A tungsten atom occupying an yttrium lattice site in bixbyite yttria (on the 8a site with 6 O neighbours at a mean 2.28 Å) was studied in DFT-HSE06, where its luminescence band width at room temperature for capture of an electron by the defect with charge +3 equals 0.75 eV.

Within DFT-r2SCAN, an O vacancy in amorphous InGaZnO4 of low density (5.53 g/cm³) (168-atom sample no. 6) (remark: a learned potential made the glass; not checked against measurements) is found to have an average energy across every O site after local relaxation only, relative to the most stable form found, +2 charge state of 1.81 eV and a σ(E) across all O sites, charge state +2, local relaxation only of 0.75 eV.